When TaW4CN4 in P-6m2 (+1% biaxial strain in the (0001) plane) is calculated with LDA (VWN) (remark: doubtful: the k-mesh, or the interpolation on it, may be too coarse), the density of states within about 0.2 eV of the Fermi level is 0.395 states/eV per atom. When Fe2Pt3Ni3 in Pmm2 (biaxial ε∥ = +1.6%, (001) plane) is calculated with SCAN, the density of states within about 0.2 eV of the Fermi level is 0.511 states/eV per atom, the spin polarisation near the Fermi level is -44.85 % and the largest spin moment on one atom is 3.390 μB. When Hf4Si3Ge in P2/m is calculated with PBEsol, the density of states within about 0.2 eV of the Fermi level is 0.456 states/eV per atom. We ran PBE on RuNiGe2 in P4/mmm (biaxial ε∥ = +3%, (001) plane) and found that its density of states within about 0.2 eV of the Fermi level is 0.619 states/eV per atom, its energy relative to the unstrained cell is 13.90 meV/atom and its mean in-plane stress, positive in tension is 5.796 GPa.